Simulation summary

[ωB97M-V/SMD//B3LYP-D4 with no outer waters] aqueous [VO3(OH)]²⁻, tetrahedral, singlet: lowest Wiberg bond order from V to oxo = 1.43, highest Wiberg bond order from V to oxo = 1.46, Wiberg bond order from V to hydroxide = 0.64